Crystal; System; Method; Remark; Ground-state IAO charge of O [e]
SiO2 film on the Si(111) substrate; "O atom (bonded to 2 Si at 1.59 to 1.78 Å with an angle of 120°; 2.3 Å from the defect's centre; 5.8 Å into the amorphous SiO2 from the interface) at interstitial H (charge -1; 6.0 Å into the amorphous SiO2 from the interface) in a stack"; HSE06; one small model of the interface; -0.94